Computed values

formula  symmetry  case  theory  remark  ω_max(Γ) [cm⁻¹]
In3Al2AsSb4  R3m  on the lattice of In3Ga2AsSb4  PET-OMAD-S (machine-learned potential)  without LO-TO splitting  341